Simulation summary

r2SCAN on HSE06 geometries predicts that substitutional nitrogen on the oxygen site next to substitutional titanium on the zirconium site (NO–TiZr) in monoclinic ZrO2 (charge +2, spin 1/2, on the O site with 3 Zr at a mean 2.09 Å, about C1 symmetry, nucleus: Zr with 6 O at 2.05 to 2.27 Å and 1 N at 2.37 Å, 2.37 Å from the atom with the most spin) (remark: hardly checked against measurements for such a metal; the isotropic part lacks core polarization; in a test radical the isotropic part was over 25% off the all-electron value) has a ⁹¹Zr anisotropic hyperfine coupling constant b (A∥ = a + 2b) of 0.44 MHz.